Simulation summary

crystal	symmetry	theory	remark	energy of mixing from ScYAsSb and ScYAsBi in the R3m structure [meV/atom]
monoclinic Sc$_{2}$Y$_{2}$As$_{2}$BiSb	Pm, monoclinic	HSE06	-	1.196
rhombohedral Sc$_{4}$Y$_{4}$As$_{4}$Bi$_{3}$Sb	R3m, rhombohedral	SCAN+rVV10	doubtful: it includes the strain energy of another functional's geometry	0.735